First-principles data

formula, space group, method, result
Gd2SiO4(CO3), P-1, r²SCAN, largest spin moment within a sphere 6.88 μB
La2CuSn3, Cm, r²SCAN, net magnetic moment 0.03 μB/atom